DFT results

[r²SCAN+D3(BJ)] AlGaS2Se (space group Cc) (remark: doubtful: it includes the strain energy of another functional's geometry): energy of mixing from Ga2S2Se and Al2S2Se in the I41md structure = 1.878 meV/atom
[r²SCAN] Cu8GaAl2 (space group P-1), (100) surface, 3.5 Å film: work function = 4.34 eV